crystal & space group & system & theory & result \\
\hline
Hg2STe & P-4m2 & +1.5% uniaxial strain along [001], other dimensions held & PBE+D4+SOC & total energy per atom referenced to zero strain 1.138 meV per atom; uniaxial normal stress (compression negative) 0.829 GPa \\
Al2In4N5P & Cm, #8 & +1.2% biaxial strain in the (001) plane & PET-OMAD-S (machine-learned potential) & total energy per atom referenced to zero strain 3.237 meV per atom; average in-plane stress (tensile positive) 2.775 GPa \\